DFT (r2SCAN) gives Y4Cu2ZnAl (R-3m) a unscreened plasma energy of free electrons of 3.29 eV, a lowest plasmon of 12.49 eV, a sunlight absorbed by an opaque piece of 48 %, a daylight through a 10 nm film of 34 %, a width of hyperbolic range of 0.00 eV and a mean interband ε2 from 800 to 2500 nm of 21.
DFT (r2SCAN) predicts that AlInPd4Y2 (P-3m1, trigonal) has a states at the Fermi level per eV per atom of its element (Y 4d) of 0.69, a states at the Fermi level per eV per atom of its element (Pd 4d) of 0.16, a states at the Fermi level per eV per atom of its element (In 5s) of 0.051, a states at the Fermi level per eV per atom of its element (In 5p) of 0.78 and a states at the Fermi level per eV per atom of its element (Al 3p) of 0.77.
DFT (r2SCAN) gives Mg3AgBi (P21/m) a states at the Fermi level of 0.33 per eV per atom.
r2SCAN+U gives CrPtSbO6 (P42nm, tetragonal) a hole mass (in the ab plane) of 5.7 m_e and a hole mass (along c) of 22 m_e.
DFT (r2SCAN) predicts that PdMo2Ti3 (P4/mmm, tetragonal) has an interband ε2 (0.5 eV) of 100, an interband ε2 (0.75 eV) of 75, an interband ε2 (1 eV) of 59, an interband ε2 (1.25 eV) of 37, an interband ε2 (1.5 eV) of 32 and an interband ε2 (2 eV) of 22.
DFT (r2SCAN) predicts that Cu2Ga2Al (Pmmn) has a states at the Fermi level per eV per atom of its element (Cu 3d) of 0.071, a states at the Fermi level per eV per atom of its element (Ga 4s) of 0.080, a states at the Fermi level per eV per atom of its element (Ga 4p) of 0.18 and a states at the Fermi level per eV per atom of its element (Al 3p) of 0.15.
DFT (r2SCAN) gives GaIrFe14 (Cmmm, orthorhombic) a resistivity times mean free path along worst axis of 17.3 ×10⁻¹⁶ Ω m² and a spin polarisation of current of 65 %.
r2SCAN+rVV10 predicts that C30H30N2O16Y2 (P-1, triclinic) has a volume of 9.7 Å³ per atom.